ordered BaPt2As0.25P0.75 [C222] by DFT-PBEsol => volume 26.0 Å³/atom
wurtzite GaAs [P63mc], Te substituting for Ga, 1 in 18 by DFT-PBEsol (remark: doubtful) => ΔE_sub 2.83 eV